formula  theory  remark  nearest Ru neighbor distance at the minimum-energy binding site [Å]  height h at the preferred adsorption site, above the top atom of the clean surface [Å]  net Bader charge at the lowest-energy adsorption site [e]  adatom spin moment magnitude (Hirshfeld) at the preferred adsorption site [μ_B]
isolated Co adatom on Ru(0001) with 25% Mn in the top layer  DFT (PBEsol)  the added element's arrangement is assumed  2.33  1.66  0.09  1.71